First-principles data

1. hexagonal Co6BSiGe [#174], NM calculation: mBEEF average DOS within approximately ±0.2 eV of the Fermi level 1.447 states/eV per atom
2. triclinic Sn8Ni2Co [#2]: DFT-HSE06 E_f 0.0 eV/atom
3. rhombohedral C4F6 [#166], (0001) biaxial strain, ε_∥ = +3%, ε_⊥ = 0: HISS calculated energy band gap 8.6 eV
4. Sr2WTiO6 [C2/m], -1.6% uniaxial strain along [100]: SevenNet-l3i5 (machine-learned potential) average volume per atom 13 Å3/atom